Calculations on the Ti_Al–C_N pair in wurtzite AlN in P63mc, No. 186 (charge +1, spin 1/2, about C3v symmetry, nucleus: Ti with 3 N at 1.92 Å and 1 C at 1.97 Å, part of the defect, 1.97 Å from the atom with the most spin) with PBEsol on HSE06 geometries (remark: not checked against measurements) yield a nuclear quadrupole coupling constant C_Q of ⁴⁷Ti of 33.4 MHz.
Calculations on the reaction HI* → H* + I* on Ru(0001) precovered with 5.9 C2H5 per nm² (1.02 nm² cell) with optB88-vdW//rev-vdW-DF2 (remark: not checked against measurements) yield a reaction energy relative to isolated adsorbed species, without coadsorbate interactions of -1.99 eV.
With HSE06 (partly with r2SCAN force constants) + T-matrix and Boltzmann transport, we obtain for a Co_Zn center in zincite (ZnO) (defect charge +1, spin moment 4 μ_B, concentration 1·10²⁰ cm⁻³, neglecting scattering by free electrons and holes) (remark: the same calculation in r2SCAN missed its lab check on dopants that give free carriers; the defect's scattering is probably a little low; leaves out scattering by the defect's spin or reorientation; the change in the bonds probably reaches beyond the atoms calculated) a mean phonon-defect scattering rate at 1.5 THz (force-constant perturbation only) of 0.41 ns⁻¹, a mean phonon-defect scattering rate at 2 THz (force-constant perturbation only) of 1.3 ns⁻¹, a mean phonon-defect scattering rate at 3 THz (force-constant perturbation only) of 20 ns⁻¹ and a mean phonon-defect scattering rate at 4 THz (force-constant perturbation only) of 21 ns⁻¹.
With r2SCAN, we obtain for an O atom (bonded to 1 In, 1 Ga and 2 Zn; 3.21 Å from the defect) at an O vacancy with one H 2.3 Å away (charge -1; as H on metal; the missing O was bonded to 1 In and 2 Ga; the metals nearest to the vacant site are Ga at 1.5 Å, Zn at 1.6 Å, Zn at 2.3 Å, Ga at 2.5 Å and Ga at 3.0 Å) in amorphous InGaZnO4 (remark: such values missed their lab check; a learned potential made the glass; metals trap two of the electrons, and in HSE06 such forms are almost never as stable as charge +1) a ¹⁷O QCC (C_Q) of -1.58 MHz and an asymmetry parameter of the nuclear quadrupole interaction of 0.15.
With r2SCAN+rVV10, we obtain for CF4 adsorbed on Cl-terminated Ge(100)-(2×1) with one Cl per dimer atom (molecular adsorption, coverage 0.78 nm⁻²) a shortest nonbonded distance from F of the adsorbed species to Cl of the substrate surface of 3.21 Å and a largest C-F bond length change upon adsorption of -0.001 Å.
Calculations on the V_As–S_As pair in CuAu-I ordered In0.5Ga0.5As in P-4m2, No. 115 (In and Ga in alternate (001) planes (the real alloy is mostly random), charge 0, atom: As with 2 Ga at 2.43 to 2.47 Å and 2 In at 2.62 to 2.63 Å, 4.1 Å from the defect) with PBEsol ΔSCF on r2SCAN geometries (remark: such values missed their lab check; one k-point can split like atoms by about 0.3 eV) yield a ΔBE(As 3d) vs. defect-free bulk of -0.28 eV.
Calculations on the ligand-exchange equilibrium [CrO2(OH)2] + C6H8O7 ⇌ [CrO2(C6H7O7)(OH)] + H2O in water (ligand, in any protonation state: citrate) with PBE0-D3(BJ)/SMD//B3LYP-D4 with no outer waters (remark: not checked against measurements, and ωB97M-V/SMD's mean absolute error on binding constants is 9.3 log units) yield a decimal logarithm of the equilibrium constant K at 25 °C of -2.7.
Calculations on the etch step (*Si)2(*SiF)Si• + SF4(g) → (*Si)2(*SiF)SiF + SF3(g) (the dangling bond taking F from SF4) on (2×1) Si(100) with one fluorine atom chemisorbed on each atom of the surface dimers (periodic slab with a lateral area of 1.18 nm²) with r2SCAN+rVV10 (remark: a structure isn't fully relaxed) yield an equilibrium length of the product's new Si-F bond of 1.60 Å.